- BaIBr in P4/nmm: r2SCAN volumetric mass density 4.88 g/cm3, energy above the convex hull of competing phases 30 meV per atom, cohesive energy 3.87 eV per atom [experimental value: BaIBr (Pnma): density 5.2 g/cm³ (single crystal, Eu-doped)]